First-principles data

1. K2FCl (space group P4/mmm, #123): PBEsol (remark: doubtful) hole mass (harmonic mean over directions) 3.594 m_e
2. BaTiO3 (space group Amm2, #38), -1.2% biaxial strain in the (100) plane: GW (G0W0@PBEsol) calculated band gap 4.0 eV [lab value: BaTiO3 (P4mm): band gap 3.3 eV (n-type)]